beta-silicon nitride, iridium at the silicon position, N↑ − N↓ equivalent to 0 μB at q = -3 and 1 μB at q = -4 by HSE06 hybrid DFT (remark: an unsure charge correction; such energies were too low in their lab check) -> E_em for electron capture at q = -3 (vertical, if radiative) 0.17 eV, E_abs for electron photoemission to the conduction band from q = -4 (vertical) 2.45 eV, vertical luminescence energy for valence-band hole capture, initial defect charge -4 3.32 eV, vertical absorption energy for exciting a valence band electron to the defect at charge -3 5.60 eV
monoclinic HfO2 (space group P21/c), N on O's site, on the O site with 3 Hf neighbours at a mean 2.08 Å, net spin 1 μB at charge +4 and 0 μB at charge +3, in a metastable form at charge +4 by DD-r2SCAN (remark: it has rearranged away from the named sites; one charge is never the lowest (negative U); such values missed their lab check) -> E_em for electron capture at q = +4 (vertical, if radiative) 3.52 eV, E_abs for electron photoemission to the conduction band from q = +3 (vertical) 6.40 eV